DFT results

According to hybrid DFT (HSE06), the Be_In-N_P associate in cubic InP (No. 216) (in its lowest form at each charge) (remark: a charge isn't stable at this strain) has a change in formation energy at -2% biaxial strain in the (001) plane in the most favourable orientation (charge +2, Fermi level at the valence band top) of 103 meV. According to DFT (r2SCAN), the S_N-v_N associate in wurtzite GaN (No. 186) (net spin 1 μB at charge +1 and 0 μB at charge 0) (remark: such values missed their lab check) has a relaxation energy (charge +1, from the geometry of charge 0) of 0.66 eV, a Huang Rhys factor (charge +1, from the geometry of charge 0) of 23, an effective phonon energy (charge +1, along the +1/0 configuration coordinate) of 24 meV, a relaxation energy (charge 0, from the geometry of charge +1) of 0.64 eV, a Huang Rhys factor (charge 0, from the geometry of charge +1) of 20 and an effective phonon energy (charge 0, along the +1/0 configuration coordinate) of 27 meV. According to harmonic transition-state theory on rev-vdW-DF2, N2O(ads) → N2(ads) + O(ads) on Ru(0001) with 1.3 nm⁻² of preadsorbed hexafluoroacetylacetonate (1.59 nm² cell, hfac: hexafluoroacetylacetonate) (remark: this method missed its lab check on clean surfaces' barriers) has a log10 of the forward rate constant in s⁻¹ (200 °C) of 11.3, a log10 of the forward rate constant in s⁻¹ (300 °C) of 11.6, a log10 of the forward rate constant in s⁻¹ (400 °C) of 11.7, a log10 of the backward rate constant in s⁻¹ (300 °C, per site at unit coverages) of -15.2 and a log10 of the reaction probability per collision from the gas (300 °C, if the layer doesn't block it) of 0.0. At the DFT (r2SCAN) level, the C_O-H_i associate in alpha-Al2O3 (No. 167) (net spin 0 μB at charge +3 and 1 μB at charge +2, in a metastable form at charge +2) (remark: it has rearranged away from the named sites; one charge is never the lowest (negative U)) shows a mass-weighted displacement ΔQ between the charge states (+3/+2) of 3.44 amu^½ Å and a largest displacement of an atom between the charge states (+3/+2) of 0.66 Å. According to HSE06 on r²SCAN+rVV10 geometries, sphalerite-structure AlN:(Ga,Lu) with 8.33 at.% Ga and 8.33 at.% Lu relative to all cations (stress-free, one quasi-random Al40Ga4Lu4N48 cell) (remark: not checked against measurements) has an energy relative to the wurtzite phase of 56.1 meV per formula unit. At the DFT (r2SCAN) level, an O atom (bonded to 2 In, 1 Ga and 1 Zn; 2.66 Å from the defect) at an O vacancy (charge +2; the missing O was bonded to 1 In and 2 Zn; nearest metals Zn at 2.0 Å, In at 2.0 Å, Zn at 2.1 Å, Ga at 3.5 Å and In at 3.7 Å) in amorphous multicomponent oxide with In, Ga and Zn cations in a mole ratio of 1:2:1 (remark: not checked against measurements; a learned potential made the glass; includes a lasting rearrangement of the glass; without the cell's charged background, about 0.2 eV higher per unit of positive charge; with the core hole its sign may differ) shows an initial-state O 1s binding-energy shift (relative to its element's mean in the defect-free film) of 0.57 eV and an initial-state O 1s binding-energy shift (relative to the same atom without the defect) of 0.55 eV. According to PBE0-D3(BJ)//ωB97X-D3(BJ), the bimolecular gas-phase exchange Ti(CH3)Cl3 + Al(C2H5)3 → Ti(C2H5)Cl3 + Al(C2H5)2(CH3) (remark: not checked against measurements) has a reaction enthalpy at 298 K of -14.7 kJ/mol. At the HSE06 on r²SCAN geometries level, an O atom (bonded to 4 Zn; 2.50 Å from the defect) at an O vacancy holding two H (charge 0; as two H on metals; the missing O was bonded to 4 Zn; nearest metals Zn at 1.9 Å, Zn at 1.9 Å, Zn at 1.9 Å, Zn at 2.2 Å and Ga at 3.5 Å) in amorphous multicomponent oxide with In, Ga and Zn cations in a mole ratio of 5:1:6 (remark: such values missed their lab check; a learned potential made the glass) shows a quadrupole coupling C_Q of ¹⁷O of 1.25 MHz. At the DFT (r2SCAN) level, a Ga atom (bonded to 4 O; 3.35 Å from the defect) at interstitial H (charge +1; as a hydroxyl; nearest metals Ga at 2.5 Å, Ga at 2.5 Å, In at 2.8 Å, In at 2.8 Å and Ga at 3.2 Å) in amorphous InGaZnO4 (remark: such values missed their lab check; a learned potential made the glass; includes a lasting rearrangement of the glass) shows a quadrupole coupling C_Q of ⁷¹Ga of 27.8 MHz and a field-gradient asymmetry η of 0.66. According to r²SCAN with HSE06 band edges, the point defect Mg_Ga in luzonite Ga0.75Al0.25As (an ordered alloy, in the growth that favours it most, with chemical potentials relative to the elements of -1.28 eV for Mg and -0.85 eV for Ga) (remark: not checked against measurements) has a formation energy with Fermi level at valence band top (charge -1) of 1.17 eV and a formation energy with Fermi level in mid gap of 0.34 eV. According to rev-vdW-DF2, an ordered monolayer of the thiol C2H6S (R-SH → RS* + H*, R = ethyl, H* on a surface anion) on uncovered (10-10) surface of hexagonal wurtzite-type ZnO (4.47 molecules per nm², 3 per cell) (remark: this kind of calculation missed its lab check) has a monolayer thickness (from the uncoated surface's top atom to the molecules', not counting H) of 3.8 Å. At the HSE06 on r²SCAN+rVV10 geometries level, (Al, Mo) co-doped monoclinic ZrO2 (P21/c) with 12.5% Al and 6.25% Mo on the cation sites (stress-free, one quasi-random Zr26Al4Mo2O64 cell) (remark: not checked against measurements; the monoclinic phase is strongly distorted) shows a calculated band gap (counting any defect levels) of 3.32 eV. According to hybrid DFT (HSE06), an oxygen vacancy close to the interface between amorphous Al2O3 and (-201) β-Ga2O3 (3.7 Å into the amorphous Al2O3 from interface 1, at a site bonded to 3 Al) (remark: one site in one model; a lower structure may be missing; this method missed its lab check) has an effective correlation energy U (charge +1) of -0.24 eV. At the LAK on r²SCAN geometries level, a Ga atom (bonded to 4 O; 3.60 Å from the defect) at an O vacancy with one H 4.8 Å away (charge -1; as H on metal; the missing O was bonded to 1 In and 2 Zn; the metals nearest to the vacant site are In at 1.4 Å, Zn at 2.0 Å, Zn at 2.5 Å, Zn at 3.1 Å and Zn at 3.3 Å) in amorphous multicomponent oxide with In, Ga and Zn cations in a mole ratio of 1:1:2 (remark: such values missed their lab check; a learned potential made the glass; metals trap two of the electrons, and in HSE06 such forms are almost never as stable as charge +1) shows a quadrupole coupling C_Q of ⁷¹Ga of 27.0 MHz. At the DFT (r2SCAN) level, the C_As-H_i associate in cubic BAs (No. 216) (charge 0, C3v symmetry, local vibrational mode: the 2nd highest of 9, shared by the defect's H and C, 2-fold degenerate) shows an isotope shift of the harmonic wavenumber (¹³C in place of ¹²C at the defect's C) of -8.0 cm-1. At the RPBE level, a single Ni adatom at an A step (with a square microfacet) of Pd(111) (remark: the same calculation in r2SCAN+rVV10 missed its lab check on barriers; the slab's magnetism may be an artefact) shows a hopping barrier on the upper terrace of 0.131 eV, a hopping barrier along the step's foot of 0.494 eV, a barrier for descending the step by a hop, from its upper edge of 0.569 eV, a Ehrlich-Schwoebel barrier by a hop (descent saddle less terrace saddle) of 0.479 eV, a barrier for descending the step by exchange, from its upper edge of 0.266 eV and a Ehrlich-Schwoebel barrier by exchange (descent saddle less terrace saddle) of 0.176 eV. At the r²SCAN+rVV10 on rescaled r²SCAN geometries level, Cl trapped at a vacancy of Zr in ZrB2 (P6/mmm) (Cl next to 4 B and 2 Zr, including the vacancy's formation, Cl taken from HCl with release of H2, removed Zr referred to the pure element) (remark: not checked against measurements) shows a solution energy (without zero-point energy) of 9.92 eV and a solution energy (with zero-point energy from r2SCAN) of 9.92 eV. According to transition-state theory on HSE06-D3(BJ)//r²SCAN+rVV10, the etch step (*N)SiF3 + HF(g) + H2O(g) → *NH + H2O(g) + SiF4(g) (HF breaking the last Si-N back bond, with H2O as the proton's relay; once the site has reacted with 2 HF) on (0001) face of beta-Si3N4 bearing 6.0 fluorine atoms and 6.0 NH groups per square nanometer (1.50 nm² cell) (remark: r2SCAN+rVV10 missed its lab check on barriers) has a log10 of the rate constant of crossing the barrier in s⁻¹ (from the adsorbed state, 25 °C) of -11.2, a log10 of the rate constant of crossing the barrier in s⁻¹ (from the adsorbed state, 250 °C) of -2.0 and a log10 of the rate constant of crossing the barrier in s⁻¹ (from the adsorbed state, 600 °C) of 2.8. According to DFT (PBEsol), Sb at the Σ5 (001) twist grain boundary in bcc Mo (one solute atom per 0.99 nm²) (remark: only its sign in r2SCAN was checked against measurements) has a Rice-Wang change in the work of separation per solute atom (negative if embrittling) (solute left where the cleavage finds it) of -2.22 eV. According to rev-vdW-DF2, the reaction Ni(iPr-amd)2* → Ni(CH3CH(CH2)NC(CH3)NCH(CH3)CH3)(iPr-amd)* + H* on Al/Ni-terminated NiAl(110) precovered with 21.9 Ni per nm² (1.64 nm² cell, iPr-amd: N,N'-diisopropylacetamidinate) (remark: the barrier may be far too high, as the path may not begin at the reactant's lowest pose; the surface itself rearranges; the program warned about an electronic state) has a magnitude of the transition state's imaginary frequency (rigid slab) of 813 cm-1, a net Bader charge on the adsorbate in the transition state of -0.57 e and a zero-point correction to the forward barrier of -0.19 eV. According to r²SCAN ΔSCF on r²SCAN+rVV10 geometries, a surface Ti atom (bonded to 8 Si, and to Cl and P of the adsorbate; 0.1 Å above the adsorbate-free surface's top heavy atom) beside reacted PCl3 (split into P (on Si and Ti) and 3 × Cl (on Ti)) on clean C54 TiSi2(001) surface (coverage 0.64 per nm²) (remark: its lab check passed, but had no case like this; the thin slab distorts; the surface is metastable, as it has a lower form; its calibration, in a metal, may not carry over; other products may be lower) has a core-level Ti 2p3/2 binding energy (from the Fermi level, calibrated to one measured line) of 454.32 eV. According to PBEsol on rescaled r²SCAN geometries, the Cl-O pair (both atoms off-center substitutionals on Ir sites) in Ir (iridium) (Fm-3m, #225) (108-atom supercell, d(Cl–O) = 3.04 Å, site separation 3.85 Å, no common host neighbours, Cl coordinated by 3 Ir, O by 3 Ir) (remark: the same calculation in r2SCAN missed its lab check on indium's pairs in Cu and Ag; may include binding to the vacancies beside the guests; the interaction reaches far, so further shells and periodic images may matter) has a binding energy (positive if they attract) of 0.224 eV. According to LDA on r²SCAN+rVV10 geometries, a short-circuited W(110)/Hf0.5Zr0.5O2(001)/W(110) capacitor with a polar Pca2_1 film (8 cation planes thick, ordered alloy, bcc W strained to fit the film, abrupt single-domain model, polarization counted from cubic fluorite, with Hf in place of all the outermost cations at its top interface) (remark: not checked against measurements; such voltages were far off in lab checks, mostly with the wrong sign) has a built-in voltage (top electron barrier minus bottom, at zero displacement field) of -0.05 V. At the DD-PBE0 on HSE06 geometries level, S on As's site next to a vacancy of Ga in zinc-blende GaAs (F-43m) (charge 0, spin 1, about Cs symmetry, nucleus: As with 3 Ga at 2.44 to 2.47 Å, 3.61 Å from the atom with the most spin) (remark: the ground state is unsure; the isotropic part lacks core polarization) shows an isotropic ⁷⁵As hyperfine coupling a of 207 MHz and an axial ⁷⁵As hyperfine coupling b (A∥ = a + 2b) of 36.5 MHz.